DFT results

Calculations on a single gas-phase pair of neutral He and Re atoms (zero of energy at infinitely separated atoms, lowest electronic state obtained) with scalar-relativistic CCSD(T) (remark: not checked against measurements) yield an interaction energy (0.4 Å apart) of 481.4 eV, an interaction energy (0.45 Å apart) of 347.3 eV and an interaction energy (0.5 Å apart) of 254.2 eV.

With scalar-relativistic r²SCAN, we obtain for a single gas-phase pair of neutral Ca and Rb atoms (zero of energy at infinitely separated atoms, lowest electronic state obtained) (remark: not checked against measurements) an interaction energy (0.6 Å apart) of 771.6 eV, an interaction energy (0.7 Å apart) of 485.7 eV, an interaction energy (0.8 Å apart) of 318.5 eV, an interaction energy (0.9 Å apart) of 211.4 eV, an interaction energy (1 Å apart) of 141.2 eV and an interaction energy (1.1 Å apart) of 97.96 eV.

Calculations on an isolated pair of neutral Ni and Sr atoms (lowest electronic state found, relative to the separate atoms) with scalar-relativistic CCSD(T) (remark: not checked against measurements) yield an interaction energy (0.8 Å apart) of 301.1 eV, an interaction energy (0.9 Å apart) of 174.5 eV, an interaction energy (1 Å apart) of 104.7 eV, an interaction energy (1.1 Å apart) of 64.05 eV, an interaction energy (1.2 Å apart) of 39.23 eV and an interaction energy (1.3 Å apart) of 23.70 eV.

With scalar-relativistic CCSD(T), we obtain for a single gas-phase pair of neutral P and Ta atoms (zero of energy at infinitely separated atoms, lowest electronic state obtained) (remark: not checked against measurements; lacks spin-orbit coupling, which matters here) an interaction energy (0.9 Å apart) of 192.7 eV, an interaction energy (1 Å apart) of 121.7 eV, an interaction energy (1.3 Å apart) of 31.20 eV, an interaction energy (1.4 Å apart) of 19.33 eV, an interaction energy (1.5 Å apart) of 10.75 eV and an interaction energy (1.6 Å apart) of 4.767 eV.

Calculations on a single gas-phase pair of neutral Na and In atoms (zero of energy at infinitely separated atoms, lowest electronic state obtained) with scalar-relativistic Hartree-Fock (remark: not checked against measurements) yield an interaction energy (1.1 Å apart) of 63.19 eV, an interaction energy (1.2 Å apart) of 41.01 eV, an interaction energy (1.3 Å apart) of 27.27 eV, an interaction energy (1.4 Å apart) of 18.64 eV, an interaction energy (1.5 Å apart) of 13.09 eV and an interaction energy (1.6 Å apart) of 9.410 eV.

With scalar-relativistic CCSD(T), we obtain for an isolated pair of neutral F and Cs atoms (lowest electronic state found, relative to the separate atoms) (remark: not checked against measurements) an interaction energy (1.8 Å apart) of -2.713 eV and an interaction energy (2 Å apart) of -4.424 eV.

Calculations on a single gas-phase pair of neutral N and Ir atoms (zero of energy at infinitely separated atoms, lowest electronic state obtained) with scalar-relativistic LDA (remark: not checked against measurements) yield an interaction energy (0.5 Å apart) of 806.9 eV, an interaction energy (0.6 Å apart) of 441.1 eV and an interaction energy (0.7 Å apart) of 241.3 eV.

With scalar-relativistic ωB97M-V, we obtain for an isolated pair of neutral Br and Hg atoms (lowest electronic state found, relative to the separate atoms) (remark: not checked against measurements) an interaction energy (2.4 Å apart) of -0.829 eV.

Calculations on an isolated pair of neutral Te and Hg atoms (lowest electronic state found, relative to the separate atoms) with scalar-relativistic Hartree-Fock (remark: not checked against measurements) yield an interaction energy (0.9 Å apart) of 565.6 eV, an interaction energy (1 Å apart) of 362.2 eV, an interaction energy (1.1 Å apart) of 231.5 eV, an interaction energy (1.2 Å apart) of 148.8 eV, an interaction energy (1.3 Å apart) of 96.60 eV and an interaction energy (1.4 Å apart) of 63.27 eV.

Calculations on a single gas-phase pair of neutral Ti and Se atoms (zero of energy at infinitely separated atoms, lowest electronic state obtained) with scalar-relativistic CCSD(T) (remark: not checked against measurements) yield an interaction energy (1.3 Å apart) of 30.59 eV, an interaction energy (1.4 Å apart) of 18.66 eV, an interaction energy (1.5 Å apart) of 10.51 eV, an interaction energy (1.6 Å apart) of 5.070 eV, an interaction energy (1.8 Å apart) of -0.801 eV and an interaction energy (2 Å apart) of -3.189 eV.

With scalar-relativistic LDA, we obtain for an isolated pair of neutral Ne and Ba atoms (lowest electronic state found, relative to the separate atoms) (remark: not checked against measurements) an interaction energy (0.2 Å apart) of 9799.2 eV, an interaction energy (0.25 Å apart) of 6029.6 eV, an interaction energy (0.3 Å apart) of 3999.7 eV, an interaction energy (0.4 Å apart) of 1969.1 eV, an interaction energy (0.45 Å apart) of 1420.7 eV and an interaction energy (0.5 Å apart) of 1049.5 eV.

With scalar-relativistic LDA, we obtain for a single gas-phase pair of neutral Be and Ca atoms (zero of energy at infinitely separated atoms, lowest electronic state obtained) (remark: not checked against measurements) an interaction energy (0.07 Å apart) of 10269.2 eV, an interaction energy (0.1 Å apart) of 6090.4 eV, an interaction energy (0.125 Å apart) of 4296.2 eV, an interaction energy (0.15 Å apart) of 3192.7 eV, an interaction energy (0.2 Å apart) of 1941.6 eV and an interaction energy (0.25 Å apart) of 1261.5 eV.

Calculations on a single gas-phase pair of neutral Mn and Xe atoms (zero of energy at infinitely separated atoms, lowest electronic state obtained) with scalar-relativistic Hartree-Fock (remark: not checked against measurements) yield an interaction energy (0.7 Å apart) of 669.4 eV, an interaction energy (0.8 Å apart) of 423.5 eV, an interaction energy (0.9 Å apart) of 277.5 eV, an interaction energy (1 Å apart) of 182.2 eV, an interaction energy (1.1 Å apart) of 121.5 eV and an interaction energy (1.2 Å apart) of 83.25 eV.

With scalar-relativistic Hartree-Fock, we obtain for an isolated pair of neutral Zn and Hf atoms (lowest electronic state found, relative to the separate atoms) (remark: not checked against measurements) an interaction energy (0.8 Å apart) of 424.0 eV and an interaction energy (0.9 Å apart) of 253.4 eV.

Calculations on a single gas-phase pair of neutral Nb and Lu atoms (zero of energy at infinitely separated atoms, lowest electronic state obtained) with scalar-relativistic ωB97M-V (remark: not checked against measurements) yield an interaction energy (1.4 Å apart) of 31.82 eV, an interaction energy (1.5 Å apart) of 19.17 eV, an interaction energy (1.6 Å apart) of 11.15 eV, an interaction energy (1.8 Å apart) of 3.182 eV, an interaction energy (2 Å apart) of 0.162 eV and an interaction energy (2.2 Å apart) of -0.913 eV.

Calculations on a single gas-phase pair of neutral Nb and Au atoms (zero of energy at infinitely separated atoms, lowest electronic state obtained) with scalar-relativistic PBE0 (remark: not checked against measurements) yield an interaction energy (1.4 Å apart) of 40.22 eV, an interaction energy (1.5 Å apart) of 25.33 eV, an interaction energy (1.6 Å apart) of 15.68 eV, an interaction energy (1.8 Å apart) of 5.087 eV, an interaction energy (2 Å apart) of 0.398 eV and an interaction energy (2.2 Å apart) of -1.599 eV.

Calculations on a single gas-phase pair of neutral Cl and La atoms (zero of energy at infinitely separated atoms, lowest electronic state obtained) with scalar-relativistic LDA (remark: not checked against measurements) yield an interaction energy (1.2 Å apart) of 72.69 eV, an interaction energy (1.3 Å apart) of 47.35 eV, an interaction energy (1.4 Å apart) of 30.56 eV, an interaction energy (1.5 Å apart) of 18.88 eV, an interaction energy (1.6 Å apart) of 10.49 eV and an interaction energy (1.8 Å apart) of 0.856 eV.

Calculations on an isolated pair of neutral Ti and Au atoms (lowest electronic state found, relative to the separate atoms) with scalar-relativistic Hartree-Fock (remark: not checked against measurements) yield an interaction energy (0.7 Å apart) of 723.4 eV, an interaction energy (0.8 Å apart) of 422.3 eV, an interaction energy (0.9 Å apart) of 255.9 eV, an interaction energy (1 Å apart) of 160.0 eV, an interaction energy (1.1 Å apart) of 102.1 eV and an interaction energy (1.2 Å apart) of 66.19 eV.

Calculations on an isolated pair of neutral Ti and Ru atoms (lowest electronic state found, relative to the separate atoms) with scalar-relativistic r²SCAN (remark: not checked against measurements; r2SCAN's free Ti atom has a configuration that isn't the lowest in CCSD(T)) yield an interaction energy (1.5 Å apart) of -0.453 eV and an interaction energy (1.6 Å apart) of -3.277 eV.

Calculations on an isolated pair of neutral Sr and Pd atoms (lowest electronic state found, relative to the separate atoms) with scalar-relativistic r²SCAN (remark: not checked against measurements) yield an interaction energy (2.2 Å apart) of -2.411 eV.

With scalar-relativistic ωB97M-V, we obtain for a single gas-phase pair of neutral He and Zr atoms (zero of energy at infinitely separated atoms, lowest electronic state obtained) (remark: not checked against measurements) an interaction energy (0.07 Å apart) of 9537.9 eV, an interaction energy (0.1 Å apart) of 5580.2 eV, an interaction energy (0.125 Å apart) of 3870.5 eV, an interaction energy (0.15 Å apart) of 2805.7 eV, an interaction energy (0.2 Å apart) of 1626.9 eV and an interaction energy (0.25 Å apart) of 1047.8 eV.

With scalar-relativistic ωB97M-V, we obtain for a single gas-phase pair of neutral He and Fe atoms (zero of energy at infinitely separated atoms, lowest electronic state obtained) (remark: not checked against measurements) an interaction energy (0.6 Å apart) of 69.45 eV, an interaction energy (0.7 Å apart) of 41.82 eV, an interaction energy (0.8 Å apart) of 25.58 eV, an interaction energy (0.9 Å apart) of 15.74 eV, an interaction energy (1 Å apart) of 9.799 eV and an interaction energy (1.1 Å apart) of 6.269 eV.

Calculations on a single gas-phase pair of neutral Xe and Os atoms (zero of energy at infinitely separated atoms, lowest electronic state obtained) with scalar-relativistic r²SCAN (remark: not checked against measurements) yield an interaction energy (0.4 Å apart) of 8710.2 eV, an interaction energy (0.45 Å apart) of 6048.1 eV, an interaction energy (0.5 Å apart) of 4351.2 eV, an interaction energy (0.6 Å apart) of 2419.0 eV, an interaction energy (0.7 Å apart) of 1397.2 eV and an interaction energy (0.8 Å apart) of 830.9 eV.

With scalar-relativistic ωB97M-V, we obtain for an isolated pair of neutral Co and As atoms (lowest electronic state found, relative to the separate atoms) (remark: not checked against measurements) an interaction energy (1.2 Å apart) of 36.69 eV, an interaction energy (1.3 Å apart) of 22.19 eV, an interaction energy (1.4 Å apart) of 13.12 eV, an interaction energy (1.5 Å apart) of 7.476 eV, an interaction energy (1.6 Å apart) of 3.811 eV and an interaction energy (1.8 Å apart) of 0.072 eV.

With scalar-relativistic MP2, we obtain for a single gas-phase pair of neutral Cl and Pd atoms (zero of energy at infinitely separated atoms, lowest electronic state obtained) (remark: not checked against measurements) an interaction energy (0.3 Å apart) of 5549.7 eV, an interaction energy (0.35 Å apart) of 3842.8 eV, an interaction energy (0.4 Å apart) of 2675.1 eV, an interaction energy (0.45 Å apart) of 1917.6 eV, an interaction energy (0.5 Å apart) of 1413.0 eV and an interaction energy (0.6 Å apart) of 816.5 eV.

Calculations on a single gas-phase pair of neutral K and Sn atoms (zero of energy at infinitely separated atoms, lowest electronic state obtained) with scalar-relativistic LDA (remark: not checked against measurements) yield an interaction energy (0.6 Å apart) of 982.7 eV, an interaction energy (0.7 Å apart) of 577.8 eV, an interaction energy (0.8 Å apart) of 355.1 eV, an interaction energy (0.9 Å apart) of 229.9 eV, an interaction energy (1 Å apart) of 154.1 eV and an interaction energy (1.1 Å apart) of 105.4 eV.

Calculations on a single gas-phase pair of neutral Cr and Hg atoms (zero of energy at infinitely separated atoms, lowest electronic state obtained) with scalar-relativistic r²SCAN (remark: not checked against measurements) yield an interaction energy (0.7 Å apart) of 755.9 eV, an interaction energy (0.8 Å apart) of 442.6 eV, an interaction energy (0.9 Å apart) of 271.0 eV, an interaction energy (1 Å apart) of 171.8 eV, an interaction energy (1.1 Å apart) of 112.0 eV and an interaction energy (1.2 Å apart) of 75.10 eV.

With scalar-relativistic ωB97M-V, we obtain for a single gas-phase pair of neutral Cl and Au atoms (zero of energy at infinitely separated atoms, lowest electronic state obtained) (remark: not checked against measurements) an interaction energy (0.7 Å apart) of 623.6 eV, an interaction energy (0.8 Å apart) of 373.1 eV, an interaction energy (0.9 Å apart) of 225.4 eV, an interaction energy (1 Å apart) of 138.9 eV, an interaction energy (1.1 Å apart) of 87.00 eV and an interaction energy (1.2 Å apart) of 54.81 eV.

Calculations on a single gas-phase pair of neutral Ge and Sr atoms (zero of energy at infinitely separated atoms, lowest electronic state obtained) with scalar-relativistic Hartree-Fock (remark: not checked against measurements) yield an interaction energy (0.7 Å apart) of 605.3 eV, an interaction energy (0.8 Å apart) of 362.6 eV, an interaction energy (0.9 Å apart) of 230.6 eV, an interaction energy (1 Å apart) of 152.8 eV, an interaction energy (1.1 Å apart) of 103.4 eV and an interaction energy (1.2 Å apart) of 70.64 eV.

With scalar-relativistic MP2, we obtain for an isolated pair of neutral Be and Bi atoms (lowest electronic state found, relative to the separate atoms) (remark: not checked against measurements; lacks spin-orbit coupling, which matters here) an interaction energy (0.8 Å apart) of 130.3 eV, an interaction energy (0.9 Å apart) of 83.22 eV, an interaction energy (1 Å apart) of 54.54 eV, an interaction energy (1.1 Å apart) of 36.54 eV, an interaction energy (1.2 Å apart) of 24.83 eV and an interaction energy (1.3 Å apart) of 17.01 eV.

Calculations on a single gas-phase pair of neutral Al and Si atoms (zero of energy at infinitely separated atoms, lowest electronic state obtained) with scalar-relativistic r²SCAN (remark: not checked against measurements) yield an interaction energy (0.125 Å apart) of 9378.6 eV, an interaction energy (0.15 Å apart) of 6912.4 eV, an interaction energy (0.2 Å apart) of 4067.7 eV, an interaction energy (0.25 Å apart) of 2559.1 eV, an interaction energy (0.3 Å apart) of 1704.1 eV and an interaction energy (0.35 Å apart) of 1196.5 eV.

With scalar-relativistic r²SCAN, we obtain for a single gas-phase pair of neutral Na and Mo atoms (zero of energy at infinitely separated atoms, lowest electronic state obtained) (remark: not checked against measurements) an interaction energy (1.8 Å apart) of 4.328 eV, an interaction energy (2 Å apart) of 2.055 eV, an interaction energy (2.2 Å apart) of 0.812 eV, an interaction energy (2.4 Å apart) of 0.104 eV and an interaction energy (2.6 Å apart) of -0.291 eV.